According to r2SCAN, Cs4B9S9 (No. 2) has a frequency ω of the strongest infrared-active mode of 927 cm^-1, an intensity of the strongest infrared line of 998 km/mol, a total integrated IR intensity of 4530 km/mol and a frequency of the highest polar LO mode of 1014 cm^-1.
At the r2SCAN+U and HSE06 level, beryllium chromite (No. 62) shows a frequency ω of the strongest infrared-active mode of 674 cm^-1, an intensity of the strongest infrared line of 821 km/mol, a total integrated IR intensity of 5387 km/mol and a frequency of the highest polar LO mode of 1013 cm^-1.
At the r2SCAN+rVV10 and r2SCAN level, ZnGaAlTe2Se2 (No. 1) shows a frequency ω of the strongest infrared-active mode of 324 cm^-1, an intensity of the strongest infrared line of 315 km/mol, a total integrated IR intensity of 1626 km/mol and a frequency of the highest polar LO mode of 371 cm^-1.
According to r2SCAN+rVV10 and r2SCAN, tin(II) methylphosphonate (No. 14) has a frequency ω of the strongest infrared-active mode of 1011 cm^-1, an intensity of the strongest infrared line of 1018 km/mol, a total integrated IR intensity of 4091 km/mol and a frequency of the highest polar LO mode of 3118 cm^-1.
According to r2SCAN and HSE06, LuCuB5O10 (No. 72) has a frequency ω of the strongest infrared-active mode of 1374 cm^-1, an intensity of the strongest infrared line of 4136 km/mol, a total integrated IR intensity of 16555 km/mol and a frequency of the highest polar LO mode of 1554 cm^-1.
At the r2SCAN level, Na2Ca2(CO3)3 (Amm2) shows a frequency ω of the strongest infrared-active mode of 1493 cm^-1, an intensity of the strongest infrared line of 2893 km/mol, a total integrated IR intensity of 10022 km/mol and a frequency of the highest polar LO mode of 1598 cm^-1.
At the r2SCAN level, rhombohedral sodium metaniobate (No. 161) shows a frequency ω of the strongest infrared-active mode of 557 cm^-1, an intensity of the strongest infrared line of 2756 km/mol, a total integrated IR intensity of 8625 km/mol and a frequency of the highest polar LO mode of 858 cm^-1.
According to r2SCAN+rVV10 and r2SCAN, magnesium indium telluride (No. 111) has a frequency ω of the strongest infrared-active mode of 147 cm^-1, an intensity of the strongest infrared line of 324 km/mol, a total integrated IR intensity of 1200 km/mol and a frequency of the highest polar LO mode of 275 cm^-1.